Simulation summary

r²SCAN predicts that Cl2 Hf1 I4 Rb2 (C2/m) has an average Hf-site bond length (2 nearest neighbors) of 2.423 Å.